- Mg2MnTaO6 [P21/m]: r²SCAN+U Bader partial charge averaged over Mg sites 1.77 e, Bader partial charge averaged over Mn sites 1.85 e, Bader partial charge averaged over Ta sites 3.00 e, Bader partial charge averaged over O sites -1.40 e
- rhombohedral Na4CeNp3Te8 [R-3m]: r²SCAN+rVV10 Bader partial charge averaged over Na sites 0.86 e, Bader partial charge averaged over Ce sites 1.70 e, Bader partial charge averaged over Np sites 1.67 e, Bader partial charge averaged over Te sites -1.27 e
- GdPt [Pnma]: r²SCAN Bader partial charge averaged over Gd sites 1.58 e, Bader partial charge averaged over Pt sites -1.58 e
- double perovskite Sr2YIrO6 [Fm-3m]: r²SCAN Bader partial charge averaged over Sr sites 1.65 e, Bader partial charge averaged over Y sites 2.17 e, Bader partial charge averaged over Ir sites 2.10 e, Bader partial charge averaged over O sites -1.26 e
- cubic NbCo7 [Fm-3m]: r²SCAN Bader partial charge averaged over Nb sites 1.10 e, Bader partial charge averaged over Co sites -0.16 e
- hexagonal SrMg6Au4 [P-6m2]: r²SCAN Bader partial charge averaged over Sr sites 1.39 e, Bader partial charge averaged over Mg sites 1.50 e, Bader partial charge averaged over Au sites -2.59 e
- cubic YScMgAl [F-43m]: r²SCAN Bader partial charge averaged over Y sites 1.18 e, Bader partial charge averaged over Sc sites 1.20 e, Bader partial charge averaged over Mg sites 0.64 e, Bader partial charge averaged over Al sites -3.02 e
- triclinic C14H10ClNO6 [P-1]: r²SCAN+rVV10 Bader partial charge averaged over C sites 0.42 e, Bader partial charge averaged over H sites 0.31 e, Bader partial charge averaged over O sites -1.22 e, Bader partial charge averaged over N sites -1.33 e, Bader partial charge averaged over Cl sites -0.24 e
- BaAg2GeS4 [I-42m]: r²SCAN Bader partial charge averaged over Ag sites 0.41 e, Bader partial charge averaged over Ba sites 1.54 e, Bader partial charge averaged over Ge sites 1.44 e, Bader partial charge averaged over S sites -0.95 e
- monoclinic Pd3Au2In4 [C2/m]: r²SCAN Bader partial charge averaged over Pd sites -0.47 e, Bader partial charge averaged over Au sites -0.56 e, Bader partial charge averaged over In sites 0.63 e
- tetragonal Cs3Sn2Br7 [I4/mmm]: r²SCAN+rVV10 Bader partial charge averaged over Cs sites 0.87 e, Bader partial charge averaged over Sn sites 1.17 e, Bader partial charge averaged over Br sites -0.71 e
- monoclinic BiMnO3 [Cc]: r²SCAN+U Bader partial charge averaged over Bi sites 1.94 e, Bader partial charge averaged over Mn sites 1.81 e, Bader partial charge averaged over O sites -1.25 e
- monoclinic Mg3Mo2O8(OH)2 [P2_1/c]: r²SCAN Bader partial charge averaged over Mg sites 1.77 e, Bader partial charge averaged over Mo sites 2.76 e, Bader partial charge averaged over O sites -1.20 e, Bader partial charge averaged over H sites 0.60 e
- orthorhombic Ti6NbNi5 [Cmmm]: r²SCAN Bader partial charge averaged over Ti sites 1.23 e, Bader partial charge averaged over Nb sites -0.71 e, Bader partial charge averaged over Ni sites -1.33 e
- V3Rh6Ga [P21/m]: r²SCAN Bader partial charge averaged over V sites 1.19 e, Bader partial charge averaged over Rh sites -0.68 e, Bader partial charge averaged over Ga sites 0.54 e
- Sc3HfRh4 [R-3m]: r²SCAN Bader partial charge averaged over Sc sites 1.58 e, Bader partial charge averaged over Hf sites 1.64 e, Bader partial charge averaged over Rh sites -1.60 e